Calculated properties

* Zr4IrPt3Au4 (space group Amm2): LDA modulus of elasticity in shear 74 GPa, elastic modulus (E) 197 GPa
* Mg4TeSe3 (space group P-6m2): r2SCAN magnetization M 0.00 Bohr magnetons per atom